Calculated properties

| formula | case | method | remark | barrier for reaching the tetragonal structure [meV per formula unit] |
|---|---|---|---|---|
| polar orthorhombic (Pca21) ZrO2 with Sr on 6.25% of the cation sites and compensating vacancies on 3.12% of the O sites | (001) film at -2% biaxial strain, one quasi-random Zr30Sr2O62 cell, uniform polarization reversal through the tetragonal structure | r2SCAN+rVV10 | not checked against measurements; the tetragonal structure is distorted; the reversed state isn't stable | 27.1 |
| Pca2₁ ZrO2 with 12.5% Y on cation sites, compensated by vacancies on 3.12% of O sites | (001) film at -2% biaxial strain, one quasi-random Zr28Y4O62 cell, uniform polarization reversal through the tetragonal structure | r2SCAN+rVV10 | not checked against measurements; a more distorted form of the stress-free polar phase is lower; the reversed state isn't stable | 1.6 |